Calculated properties

crystal; space group; functional; result
MnHf₃S₈; R3̄m, rhombohedral; r2SCAN+rVV10; "interlayer sliding barrier 1.92 meV/Å^2; sliding barrier ΔE_slide (larger value if there are two inequivalent gaps) 1.92 meV/Å^2"
Ba₂PI; R3̄m, rhombohedral; HSEsol; computed band gap 1.83 eV